Computed values

Calculations on an In atom (bonded to 5 O; to 6 O without the defect; 2.20 Å from the defect) at an O vacancy (charge +2; the missing O was bonded to 1 In, 1 Ga and 1 Zn; nearest metals In at 2.2 Å, Ga at 2.4 Å, Zn at 2.7 Å, Zn at 2.8 Å and In at 3.2 Å) in am-InGaZnO₄ with r2SCAN (remark: not checked against measurements; a learned potential made the glass; without the cell's charged background, about 0.2 eV higher per unit of positive charge; with the core hole its sign may differ) yield an initial-state indium 1s core-electron binding energy minus its mean value in the film without defects of 0.30 eV and an In 1s binding energy shift in the initial-state approximation, relative to the same atom without the defect of 0.18 eV.